First-principles data

We ran DFT-r2SCAN on SnCs2BrI5 (I4mm) (remark: doubtful) and found that its directionally averaged hole effective mass (harmonic mean) is 0.895 m_e.
We ran DFT-r2SCAN on TiAl2SrO6 (R32) (at 3 GPa) and found that its directionally averaged hole effective mass (harmonic mean) is 1.330 m_e.
When LiC (Immm) (-0.75% biaxial strain in the (100) plane) is calculated with DFT-PBEsol, the directionally averaged hole effective mass (harmonic mean) is 1.782 m_e, the E_strain is 0.559 meV/atom and the mean in-plane normal stress in the tension-positive convention is -1.064 GPa.
When fluorite MgF2 (Fm-3m) is calculated with DFT-PBE, the directionally averaged hole effective mass (harmonic mean) is 2.024 m_e.
We ran AM05 on wurtzite AlSb (+2.25% biaxial strain in the (0001) plane, other dimensions held) and found that its directionally averaged hole effective mass (harmonic mean) is 0.183 m_e. Experiment gives unstrained AlSb (F-43m) a hole mass of 0.4 m_e (mean value).
We ran DFT-PBE on GeSi2N4 (Pm) and found that its directionally averaged hole effective mass (harmonic mean) is 1.108 m_e.
We ran DFT-PBE on ordered Mg0.75Zn0.25Te (P-43m) (+2% biaxial strain in the (111) plane, other dimensions held) and found that its directionally averaged hole effective mass (harmonic mean) is 0.344 m_e, its E_strain is 6.694 meV/atom and its mean in-plane normal stress in the tension-positive convention is 1.569 GPa.
When Cs2HgS2 (Pbam) is calculated with DFT-PBEsol, the directionally averaged hole effective mass (harmonic mean) is 2.921 m_e.
When Ba2SrTi3O9 (P4mm) (-0.8% biaxial strain in the (001) plane) is calculated with DFT-PBE, the directionally averaged hole effective mass (harmonic mean) is 1.526 m_e, the E_strain is 1.311 meV/atom and the mean in-plane normal stress in the tension-positive convention is -1.960 GPa.
We ran DFT-PBE on InAl6Sb7 (R3m) and found that its directionally averaged hole effective mass (harmonic mean) is 0.176 m_e.
We ran DFT-PBEsol on Ga4Al2P3As3 (Cm) and found that its directionally averaged hole effective mass (harmonic mean) is 0.223 m_e.
When CsGeBr3 (Pm-3m) (on the lattice of CsSnBr3) is calculated with DFT-PBEsol, the directionally averaged hole effective mass (harmonic mean) is 0.120 m_e.
We ran LDA+SOC on ZrLi2TeO6 (R3) (+1.6% biaxial strain in the (0001) plane) (remark: doubtful) and found that its directionally averaged hole effective mass (harmonic mean) is 2.112 m_e.
We ran DFT-PBEsol on ordered Ge0.25Si0.75O2 (P-4) (+1% uniaxial strain along [100]) (remark: doubtful) and found that its directionally averaged hole effective mass (harmonic mean) is 5.091 m_e.
When ordered Mg0.5Zn0.5Cl2 (P-4m2) (+2% uniaxial strain along [110], other dimensions held) is calculated with rev-vdW-DF2 (remark: doubtful), the directionally averaged hole effective mass (harmonic mean) is 1.883 m_e.
We ran revPBE+D3(BJ) on Rb2GeSnIBr5 (Pmmm) (remark: doubtful: the gap is so narrow that the bands may be inverted) and found that its directionally averaged hole effective mass (harmonic mean) is 0.036 m_e.
When GaInSc2O6 (R3) (+2.4% uniaxial strain along [11-20]) is calculated with DFT-PBEsol (remark: doubtful), the directionally averaged hole effective mass (harmonic mean) is 1.411 m_e.
We ran DFT-r2SCAN on B3PSb2 (P3m1) (-1% biaxial strain in the (0001) plane) and found that its directionally averaged hole effective mass (harmonic mean) is 0.224 m_e, its E_strain is 3.069 meV/atom and its mean in-plane normal stress in the tension-positive convention is -3.153 GPa.
When cristobalite-type BPO4 (I-4) (+1.6% biaxial strain in the (001) plane) is calculated with PBEsol+D3(BJ) (remark: doubtful), the directionally averaged hole effective mass (harmonic mean) is 2.414 m_e.
When GaInY2O6 (P-6m2) is calculated with DFT-PBEsol, the directionally averaged hole effective mass (harmonic mean) is 1.152 m_e.
When CdZnSi2O6 (R3) is calculated with DFT-r2SCAN (remark: doubtful), the directionally averaged hole effective mass (harmonic mean) is 2.137 m_e.
We ran DFT-PBEsol on GeCO4 (Cc) (remark: doubtful) and found that its directionally averaged hole effective mass (harmonic mean) is 3.617 m_e.
When α-quartz SiO2 (P3221) (+1% biaxial strain in the (0001) plane, other dimensions held) is calculated with LAK (remark: doubtful), the directionally averaged hole effective mass (harmonic mean) is 3.266 m_e.
We ran WC on rock-salt SrSe (Fm-3m) (+3% biaxial strain in the (001) plane, other dimensions held) and found that its directionally averaged hole effective mass (harmonic mean) is 0.417 m_e.